1. NF3 adsorbed on amorphous Si3N4 with 4.3 NH2 and 4.3 NH per nm², coverage 0.86 per nm², intact: r2SCAN+rVV10 (remark: one small patch, and a learned potential made the glass; the surface is metastable, as it has a lower form; at best metastable, as a reacted form is lower in r2SCAN+rVV10) shortest nonbonded distance from adsorbate F to surface H 2.27 Å, largest change in F-N bond length on adsorption 0.013 Å
2. octafluorocyclobutane adsorbed on Si0.5Ge0.5(100)-(2×1), with one H on each dimer atom, coverage 0.82 × 10¹⁴ cm⁻², molecular state: r2SCAN+rVV10 (remark: one random arrangement of the alloy) shortest nonbonded distance from adsorbate F to surface H 2.61 Å
3. F2 adsorbed on α-cristobalite SiO2(101) with 2.4 OSiMe3 and 2.4 OH per nm², coverage 0.61 per nm², intact: r2SCAN+rVV10 (remark: one of several forms of this termination; at best metastable, as a reacted form is lower in r2SCAN+rVV10) shortest nonbonded distance from adsorbate F to surface H 2.21 Å, largest change in F-F bond length on adsorption 0.034 Å
4. SF6 adsorbate on 4H-SiC(0001) with a complete Si–H termination layer, coverage 1.02 × 10¹⁴ cm⁻², molecular state: r2SCAN+rVV10 shortest nonbonded distance from adsorbate F to surface H 2.79 Å, largest change in S-F bond length on adsorption -0.001 Å
5. CF4 on the hydroxylated (0001) face of alpha-phase Al2O3 bearing 15.3 bridging OH nm⁻², coverage 0.73 × 10¹⁴ cm⁻², molecular state: r2SCAN+rVV10 shortest nonbonded distance from adsorbate F to surface H 2.41 Å, largest change in C-F bond length on adsorption -0.003 Å